First-principles data

Hf4O (hafnium oxide), film with its surfaces parallel to the (010) planes, about 14 Å thick, with Zr for the outermost Hf
functional: HSE
vacuum work function: 3.26 eV

Ag6Al (R-3), neutral Ag-on-Al antisite, 28-atom cell, Al-rich
functional: GGA-PBEsol
defect formation enthalpy ΔHf: 0.52 eV

Al2PN (Cm), (010)-oriented surface, 10.4 Å film
functional: PBEsol+D3
remark: doubtful: it includes the strain energy of another functional's geometry
γ_surf: 1.41 J m-2

TaW7As8 (tantalum tungsten arsenide) (Cm)
functional: SevenNet-l3i5 (machine-learned potential)
incompressibility: 166 GPa

Ta2WGe3Si3 (C2)
functional: MS-B86bl
DOS within ~0.4 eV of EF: 0.300 states/eV per atom

Y3Rh2PdIn3 (P-62m), (10-10) surface, 19.4 Å film
functional: r²SCAN
vacuum work function: 3.34 eV

Mg2Cr2O7 (C2/m), (110) surface, 14.8 Å film
functional: r²SCAN+rVV10
CBM depth below vacuum: 4.71 eV

ScNi intermetallic (Pm-3m), (110)-oriented surface, 13.3 Å film
functional: r²SCAN
vacuum work function: 3.59 eV

Ir2Pt intermetallic (Cmcm), (001)-oriented surface, 9.6 Å film
functional: vdW-DF
vacuum work function: 5.48 eV

TaNb3N4 (Pmm2)
functional: r²SCAN
formation energy from the elements: -1.34 eV atom⁻¹

MnPt2Cu6 intermetallic (C2/m)
functional: GGA-PBEsol
remark: not the ground state; without LO-TO splitting
highest-frequency Γ mode without LO–TO splitting: 260 1/cm

Fe2Pt intermetallic, film with its surfaces parallel to the (001) planes, about 11 Å thick
functional: HSE
calculated VBM–CBM gap: 0.00 eV

Co2PdPtNi8 intermetallic (C2/m)
functional: SevenNet-0 (machine-learned potential)
mean atomic volume: 11.7 Å3/atom

CaAlSiO4F (C2/c), Bi substituting for Si, 1 in 4
functional: r²SCAN+rVV10
net spin magnetisation per cell: 1 μB
largest local spin magnetic moment μ_spin: 0.251 μB

CuGa2AsS2 (I-4m2)
functional: r²SCAN
median ħω of optical transitions: 4.710 eV

AcOH (R-3m), neutral Ac interstitial, 24-atom cell
functional: GGA-PBEsol
maximum host-atom displacement Δr_max: 0.284 Å

iron (P6/mmm), (10-10)-oriented surface, 4.5 Å film
functional: PBEsol+SOC
magnetization M: 2.61 μ_B/atom

Ca3MnNiO6 (R-3c), neutral Mn-on-Ni antisite, 44-atom cell
functional: HSEsol
remark: not the ground state
calculated widest band gap in the vicinity of the Fermi level: 2.941 eV
calculated highest occupied to lowest unoccupied eigenvalue gap: 2.941 eV
net spin magnetisation per cell: 23 μB
largest local spin magnetic moment μ_spin: 4.351 μB

Mg2RhNiSb2 (magnesium rhodium nickel antimonide) (Ibam), (010)-oriented surface, 12.4 Å film
functional: GGA-PBEsol
γ_surf: 0.69 J m-2

BaTiV2O8 (barium titanium vanadium oxide) (C2/m)
functional: GGA-PBEsol
formation energy from the elements: -2.80 eV atom⁻¹

HfMoSi4 (hafnium molybdenum silicide) (P4/mmm), (110)-oriented surface, 9.1 Å film
functional: r²SCAN
γ_surf: 1.83 J m-2

Fe9Co2Pt intermetallic (P4/mmm)
functional: r²SCAN
unit-cell parameter a: 4.083 Å
lattice parameter c: 8.638 Å

Mg2La3In intermetallic (C2/m), Hg(In) defect, 1 in 4
functional: r²SCAN
energy of substitution: 0.21 eV

Hf4RhZn intermetallic (P4/mmm), Ti(Hf) defect (13-fold site), 1 in 16
functional: r²SCAN+D3(BJ)
DOS within ~0.4 eV of EF: 0.602 states/eV per atom